Computed values

At the r2SCAN level, ZrSi<sub>3</sub>C<sub>2</sub>Ge<sub>2</sub> (space group Pm, No. 6) shows a formation energy per atom of 0.06 eV/atom.
At the revPBE level, ZrHfH4 (space group C2/m) (remark: doubtful: it includes the strain energy of another functional's geometry) shows a formation energy per atom of -0.45 eV/atom.
At the vdW-DF-C09 level, ordered AlSe<sub>0.75</sub>S<sub>0.25</sub> (space group P3m1, No. 156) shows a formation energy per atom of -0.80 eV/atom.
At the LDA level, CoZnSiO<sub>4</sub> (space group Imma, No. 74) (remark: doubtful: it includes the strain energy of another functional's geometry) shows a formation energy per atom of -1.89 eV/atom.
According to PBE+U, Eu<sub>2</sub>Nd<sub>3</sub>Ge<sub>3</sub>C (space group P6<sub>3</sub>/mcm, No. 193) has a formation energy per atom of -0.48 eV/atom.
At the LDA level, LiBSiO<sub>4</sub> (space group I-4, No. 82) (remark: doubtful: it includes the strain energy of another functional's geometry) shows a formation energy per atom of -2.86 eV/atom.
According to WC, HfNb<sub>3</sub>N<sub>4</sub> (space group Pm-3m, No. 221) has a formation energy per atom of -1.59 eV/atom.
According to PBEsol, In4As3Sb (space group Cm) has a formation energy per atom of -0.14 eV/atom.
At the PBEsol level, Sr<sub>2</sub>SnTiO<sub>6</sub> (space group Pmm2, No. 25) shows a formation energy per atom of -2.79 eV/atom.
According to PBEsol, MoAs (space group P63/mmc) has a formation energy per atom of -0.27 eV/atom.
According to SCAN, Sn2Si3CGe4 (space group Imm2) (remark: doubtful: it includes the strain energy of another functional's geometry) has a formation energy per atom of 0.31 eV/atom.
According to PBE+D3(BJ), WNbSSe3 (space group P3m1) has a formation energy per atom of -0.78 eV/atom.